DFT results

Ru(0001) slab with H adatoms in threefold fcc sites at full monolayer coverage, C atom (in C6H19N2Si, which has no bond to the surface; bonded to 3 H and Si; C-Si 1.84 Å) of reacted SiMe2(NMe2)2 (turned into C6H19N2Si (with H from the slab, with no bond to the surface)), 0.99 nm⁻² coverage
functional: RPBE ΔSCF on r2SCAN+rVV10 geometries
remark: not checked against measurements; other products may be lower; the hole is probably overscreened in this small cell; a charge-transfer final state, so the main line may lie higher
C 1s core-level shift relative to C bonded to 3 H and Si in gas-phase SiMe2(NMe2)2 after adding the work function of the adsorbate-free surface: 0.89 eV

a-SiO2 with OH coverage of 4.1 nm⁻², C atom (in C6H20AlN3; bonded to 3 H and N; C-N 1.49 Å; one of 4 alike) of reacted Al(NMe2)3 (turned into C6H20AlN3 (with H2 from the slab, on O)), 0.69 nm⁻² coverage
functional: r2SCAN ΔSCF on r2SCAN+rVV10 geometries
remark: not checked against measurements; one small patch, and a learned potential made the glass; the surface is metastable, as it has a lower form; other products may be lower
C 1s binding energy shift relative to C bonded to 3 H and N in gas-phase Al(NMe2)3: 0.82 eV
initial-state part of the C 1s shift (relative to C bonded to 3 H and N in gaseous Al(NMe2)3): 1.56 eV
final-state (screening) part of the C 1s shift (relative to C bonded to 3 H and N in gaseous Al(NMe2)3): -0.74 eV

a-Al2O3 with OH coverage of 7.2 nm⁻², C atom (bonded to 2 H, C and Si) of intact adsorbed Si(nPr)Cl3, 0.90 nm⁻² coverage
functional: PBEsol ΔSCF on r2SCAN+rVV10 geometries
remark: not checked against measurements; one small patch, and a learned potential made the glass; the surface is metastable, as it has a lower form; at best metastable, as a reacted form is lower; a bond of the surface opens
core-level C 1s binding-energy shift (relative to C bonded to 2 H, C and Si in gaseous Si(nPr)Cl3): -1.36 eV

pristine p(2×2)-reconstructed Si(100) with buckled dimers, C atom (bonded to 3 H and Al; one of 2 alike) of intact adsorbed AlMe2(OiPr), 0.85 nm⁻² coverage
functional: HSE06 ΔSCF on r2SCAN+rVV10 geometries
remark: not checked against measurements; at best metastable, as a reacted form is lower
C 1s core-level shift with respect to C bound to 3 H and Al in gaseous dimethylaluminum isopropoxide: -1.31 eV

pristine molybdenum (110) substrate, C atom (in C12H11Mo; bonded to H and 2 C, and to Mo of the surface) of reacted Mo(C6H6)2 (split into C12H11Mo (on Mo) and H (on Mo)), 0.89 nm⁻² coverage
functional: RPBE ΔSCF on r2SCAN+rVV10 geometries
remark: not checked against measurements; other products may be lower
core-level C 1s binding-energy shift (relative to C bonded to H, 2 C and Mo in gaseous Mo(C6H6)2, after adding the adsorbate-free surface's work function): -1.38 eV